Simulation summary

Crystal; Case; Method; Remark; ⁶⁹Ga isotropic hyperfine coupling [MHz]; Anisotropic part (A∥ − a_iso)/2 of the ⁶⁹Ga hyperfine interaction [MHz]
monoclinic Ga₂O₃; Ir-on-Ga substitution (IrGa), charge +2, spin 1, on the Ga site with 6 O at a mean 2.00 Å, about Cs symmetry, nucleus: Ga with 4 O at 1.81 to 1.94 Å, 3.39 Å from the atom with the most spin; PBEsol on HSE06 geometries; the isotropic part lacks core polarization; 11.4; 2.07
GaN; F-Ca pair (Fᵢ–Ca_Ga), charge -1, spin 1/2, about C1 symmetry, nucleus: Ga with 4 N at 1.93 to 1.97 Å, 1.97 Å from the atom with the most spin; DD-PBE0 on HSE06 geometries; the isotropic part lacks core polarization; -73.1; -1.89